DFT results

With PBEsol ΔSCF on r²SCAN geometries, we obtain for the complex formed by an oxygen vacancy and an indium substitutional on tin in alpha-SnO (P4/nmm, no. 129) (charge +1, atom: Sn with 3 O at 2.14 to 2.17 Å, 2.3 Å from the defect) (remark: such values missed their lab check, which had only other elements; less sure, as charge may have moved towards the hole) a Sn 3d core-level shift relative to the perfect crystal of 0.15 eV.
Calculations on the complex formed by a tin substitutional on hafnium and a sulfur substitutional on oxygen in monoclinic HfO2 (charge +2, on the O site with 3 Hf at 2.04 to 2.14 Å, atom: Sn with 6 O at 2.03 to 2.22 Å, part of the defect) with HSE06 ΔSCF on r²SCAN geometries (remark: such values missed their lab check, which had only other elements) yield a ΔEB(Sn 3d) relative to Sn_Hf (q = 0) of 0.68 eV.
Calculations on a Sn atom (bonded to 4 O at 2.06 to 2.14 Å and 1 Al at 2.66 Å; 1.9 Å from the defect's centre; 2.0 Å into the SnO from the interface) at a regular Sn-Al bond with added H (charge +1; 0.3 Å into the SnO from the interface) in a stack of a-Al2O3/SnO(001) with r²SCAN ΔSCF on HSE06+D3(BJ) geometries (remark: atoms' shifts narrowly missed their lab check; one small model of the interface; the passivant doesn't stay bonded at the defect; the named bond stays whole, and another breaks) yield a Sn 3d core-level shift (CLS) referenced to the same atom in the defect-free cell of 0.10 eV.
With HSE06 ΔSCF on r²SCAN geometries, we obtain for the complex formed by a tin substitutional on indium and a carbon substitutional on phosphorus in zinc blende InP (charge 0, atom: Sn with 1 C at 2.18 Å and 3 P at 2.57 Å, part of the defect) (remark: such values missed their lab check, which had only other elements; one k-point can split like atoms by about 0.3 eV) a ΔEB(Sn 3d) relative to Sn_In (q = +1) of -0.45 eV.
Calculations on the complex formed by a tin substitutional on gallium and a boron substitutional on gallium in ZB GaAs (charge +1, atom: Sn with 4 As at 2.59 to 2.63 Å, part of the defect) with r²SCAN ΔSCF (remark: such values missed their lab check, which had only other elements; one k-point can split like atoms by about 0.3 eV) yield a ΔEB(Sn 3d) relative to Sn_Ga (q = +1) of -0.01 eV, an initial-state contribution to the Sn 3d core-level shift relative to substitutional Sn on the Ga site in charge state +1 of 0.00 eV and a final-state component of the Sn 3d CLS (vs. Sn_Ga with q = +1) of -0.01 eV.
Calculations on the complex formed by a tin substitutional on gallium and a magnesium substitutional on gallium in β-Ga2O3 (charge 0, on the Ga site with 6 O at 1.94 to 2.07 Å, atom: Sn with 6 O at 1.99 to 2.12 Å, part of the defect) with r²SCAN ΔSCF (remark: such values missed their lab check, which had only other elements) yield a ΔEB(Sn 3d) relative to Sn_Ga (q = +1) of -0.46 eV, an initial-state contribution to the Sn 3d core-level shift relative to substitutional Sn on the Ga site in charge state +1 of -0.48 eV and a final-state component of the Sn 3d CLS (vs. Sn_Ga with q = +1) of 0.02 eV.